Computed values

* sapphire (Al2O3), Mg on the Al site adjacent to Cl on the O site, charge +1, spin 1/2, about C1 symmetry, nucleus: Al with 5 O at 1.77 to 2.02 Å and 1 Cl at 2.26 Å, 2.02 Å from the atom with the most spin: r²SCAN on HSE06 geometries (remark: this charge is never the stable one; the sign means little, as η is near 1) ²⁷Al quadrupolar coupling constant -5.38 MHz